crystal & symmetry & case & theory & remark & result & measured \\
\hline
Ga₂Al₃P₃As₂ & #8 & neutral P antisite on the Ga site (P_{Ga}) (next to 3 As and 1 P), cell size N_atoms = 30 & HSE06@PBE & - & calculated widest gap in the density of states around EF 1.115 eV; calculated energy gap between occupied and unoccupied states 0.591 eV & - \\
laitakarite (Bi₄Se₃) & - & - & rev-vdW-DF2 & - & cell length a 4.305 Å; unit-cell parameter c 40.14 Å & a = 4.27, c = 39.97 Å (laitakarite type) \\
HfSnS₄ & #164 & neutral S antisite on the Hf site (S_{Hf}), supercell size: 24 atoms, reference: pure elements & rev-vdW-DF2 & - & formation enthalpy 6.32 eV & - \\
ordered W₀.₅Mo₀.₅Al₅ & #149 & - & DFT (PBEsol) & - & DOS near EF (about ±0.4 eV) 0.186 states/eV per atom & - \\
TaWSi₄ & #65 & neutral Ta antisite on the Si site (Ta_{Si}) (next to 5 Si, 2 Ta and 3 W), cell size N_atoms = 36 & DFT (PBEsol) & - & DOS near EF (about ±0.4 eV) 0.286 states/eV per atom & - \\
TiSn₃S₇Se & #8 & neutral S self-interstitial (Sᵢ), supercell size: 24 atoms, reference: pure elements & r2SCAN meta-GGA & - & formation enthalpy 0.77 eV & - \\
PdNi₂ & #164 & (112̄0) surface, d_slab = 6.6 Å & revPBE & doubtful: it includes the strain energy of another functional's geometry & specific surface energy 1.57 J/m2 & - \\
AgAlTe₂ & #6 & - & DFT (PBEsol) & - & DOS near EF (about ±0.4 eV) 0.458 states/eV per atom & - \\
MnS & R-3m & Cu substituting for Mn, 1 in 14 & DFT (PBEsol) & - & cell length a 3.564 Å; unit-cell parameter c 8.618 Å; ⟨dNN⟩ (dopant site, 6-fold coordination) 2.474 Å; relative variation of the volume per atom -1.438 % & - \\
VWC & #31 & (100) surface, d_slab = 5.9 Å & DFT (PBE) & - & workfunction 4.21 eV & - \\
La₄S₅O & #8 & (010) surface, d_slab = 6.4 Å & PBE+D3(BJ) & doubtful: it includes the strain energy of another functional's geometry & specific surface energy 0.94 J/m2 & - \\
Mo4STe7 & P3m1 & Sb substituting for Mo (site 2 of 4), 1 in 12 & rev-vdW-DF2 & - & cell length a 3.559 Å; unit-cell parameter c 27.36 Å; ⟨dNN⟩ (dopant site, 6-fold coordination) 2.861 Å; relative variation of the volume per atom 2.979 % & - \\
Al₂Ga₂SbAs₃ & #35 & - & DFT (PBE) & - & mean Ga–neighbor distance (4 nearest neighbors) 2.549 Å & - \\
Hf₂MoWO₁₀ & #8 & - & SevenNet-l3i5 (machine-learned potential) & - & maximum zone-centre vibrational frequency of the computational cell 904.1 cm⁻¹; alloy formation enthalpy from the Pm parent compounds HfMoO₅ and HfWO₅ 1.197 meV atom⁻¹ & - \\
GaAl₅As₆ & #8 & Ge replacing As (Ge_{As}) (site 2 of 6), substituted fraction x = 1/18 & HSE06 hybrid DFT & - & calculated widest gap in the density of states around EF 1.356 eV; calculated energy gap between occupied and unoccupied states 0.000 eV; largest atomic spin magnetic moment 0.132 Bohr magnetons & - \\
ordered Mg₀.₅Hg₀.₅Se & #115 & S replacing Se (S_{Se}), substituted fraction x = 1/16 & PET-MAD-S 1.6 (machine-learned potential) & - & energy of substitution -0.15 eV & - \\